formula  space group  system  functional  remark  result
Al3Ti  I4/mmm  randomly placed Ti atoms on Al sites, D022 structure, 6.2 per 100 lattice sites, or 8% of the Al sites, begun with parallel moments  LDA on PBEsol geometries  relaxed without spin  DOS at EF 0.59 states/(eV atom)
TaSi2  P6222  free-standing 1.13 nm thick (10-11) film, 29 atomic layers, both faces Si-terminated and cut 0.67 Å above the next Si layer  PBEsol + non-self-consistent spin-orbit coupling on rescaled r²SCAN geometries  -  DOS at EF 0.475 states/(eV atom)
Cu  Fm-3m  I randomly substituted for Cu, 5.8 for every 100 atomic sites of the perfect crystal  LDA on PBEsol geometries  the lattice partly rebuilt itself on relaxing; a cell changed shape, which a film might not allow; not fully relaxed  DOS at EF 0.29 states/(eV atom)
TiSi2  Fddd  randomly placed Ag atoms on Ti sites, 2.9 per 100 lattice sites, or 9% of the Ti sites  LDA on PBEsol geometries  -  DOS at EF 0.34 states/(eV atom)
Os2Al3  I4/mmm  free-standing 2.2 nm thick (110) film, 10 atomic layers  PBEsol on rescaled r²SCAN geometries  -  DOS at EF 0.555 states/(eV atom)
Ru  P63/mmc  Ag randomly substituted for Ru, 3.1 for every 100 atomic sites of the perfect crystal  LDA on PBEsol geometries  -  DOS at EF 0.85 states/(eV atom)
HfN  Fm-3m  free-standing 0.9 nm thick (100) film, 4 atomic layers  RPBE on rescaled r²SCAN geometries  -  DOS at EF 0.477 states/(eV atom)
Al2Cu  I4/mcm  Ru randomly substituted for Cu, 11.9 defects per 100 lattice sites, i.e. 36% of the Cu sublattice  r²SCAN on PBEsol geometries  -  DOS at EF 0.39 states/(eV atom)
AlNb3  Pm-3n  free-standing [110] nanowire (d = 0.58 nm), 11 atoms per unit cell, composition Al3Nb8  PBEsol + non-self-consistent spin-orbit coupling on rescaled r²SCAN geometries  partly reconstructed from the ideal cut; functionals differ widely on its moments; run without spin, though it may be magnetic  DOS at EF 1.09 states/(eV atom)
ZrAl3  I4/mmm  freestanding 2 nm (101) film, D0_23 structure, 41-layer slab, both surfaces Al-terminated, cut plane 0.49 Å above the next Al layer  RPBE on rescaled r²SCAN geometries  -  DOS at EF 0.472 states/(eV atom)
LuSi  Cmcm  Si randomly substituted for Lu, 6.2 defects per 100 lattice sites, i.e. 12% of the Lu sublattice  LDA on PBEsol geometries  many defects may have changed form on relaxing  DOS at EF 0.47 states/(eV atom)
Ni3Si  Pm-3m  randomly placed Si vacancies, 5.8 per 100 lattice sites, or 23% of the Si sites, begun with parallel moments  LDA on PBEsol geometries  -  DOS at EF 1.2 states/(eV atom)
V3Si  Pm-3n  random distribution of silicon vacancies, 25% Si-site defects, equivalent to 6.2 in every 100 lattice sites, spins initialized ferromagnetically  r²SCAN on PBEsol geometries  many defects may have changed form on relaxing; this functional tends to overestimate metals' moments  DOS at EF 1.1 states/(eV atom)
Ta  Im-3m  randomly located fluorine interstitial defects (F_i), 6.0 for every 100 atomic sites of the perfect crystal  r²SCAN on PBEsol geometries  -  DOS at EF 0.96 states/(eV atom)
AlSc  Pm-3m  free-standing [100] nanowire (d = 0.76 nm), 8 atoms per unit cell, composition Al4Sc4  r2SCAN meta-GGA  magnetic here, unlike the bulk, perhaps spuriously; a lower magnetic state may have been missed  DOS at EF 0.536 states/(eV atom)
Ir  Fm-3m  freestanding 3.95 nm (110) film, number of atomic layers N = 29  RPBE on rescaled r²SCAN geometries  a lower magnetic state may have been missed  DOS at EF 1.06 states/(eV atom)
Ni  Fm-3m  freestanding 0.49 nm (110) film, number of atomic layers N = 4  DFT (PBEsol)  -  DOS at EF 2.27 states/(eV atom)
Mo2N  I41/amd  freestanding 0.85 nm (100) film, number of atomic layers N = 4  PBEsol + non-self-consistent spin-orbit coupling on rescaled r²SCAN geometries  -  DOS at EF 0.550 states/(eV atom)
Al3Cu2  P-3m1  freestanding 0.5 nm (0001) film, atomic layers: 5, termination: Al on Cu (both surfaces), as-cut outer layer spacing: 0.95 Å  r2SCAN meta-GGA  -  DOS at EF 0.442 states/(eV atom)
Ru2Si  Pnma  free-standing [100] nanowire (d = 0.61 nm), 12 atoms per unit cell, composition Ru8Si4  PBEsol on rescaled r²SCAN geometries  functionals differ widely on its moments  DOS at EF 1.93 states/(eV atom)
Au  Fm-3m  freestanding 0.71 nm (111) film, 3 atomic layers thick, top surface covered by an ordered oxygen overlayer at 6.8 atoms nm⁻²  RPBE on rescaled r²SCAN geometries  partly reconstructed from the ideal cut  Fermi-level DOS normalized per conductor atom 0.338 states/(eV atom)
AlTi  P4/mmm  freestanding 2.95 nm (110) film, 21-atomic-layer film, symmetric Al termination, indexed in the four-atom cell setting  PBEsol on rescaled r²SCAN geometries  functionals differ widely on its moments  DOS at EF 0.875 states/(eV atom)
Co2Si  Pnma  randomly located oxygen interstitial defects (O_i), defect-to-lattice-site ratio 6.2:100, initial spin moments aligned parallel  LDA on PBEsol geometries  any ferromagnetism of this host is weak, and may not be real  DOS at EF 0.90 states/(eV atom)
CoSi2  Fm-3m  antisite disorder, long-range order parameter 0.50, where 1 is ordered and 0 random, begun with parallel moments  r²SCAN on PBEsol geometries  the lattice partly rebuilt itself on relaxing; a cell changed shape, which a film might not allow; not fully relaxed; this functional tends to overestimate metals' moments  DOS at EF 0.36 states/(eV atom); total energy per atom referenced to the perfect lattice 0.327 eV per atom